Simulation summary

| Crystal | System | Method | Remark | E$_{vac}$ − E$_{CBM}$ [eV] |
|---|---|---|---|---|
| GeBi$_{2}$Se$_{2}$Te$_{2}$ | 2D form | PBE0@PBE | doubtful | 4.69 |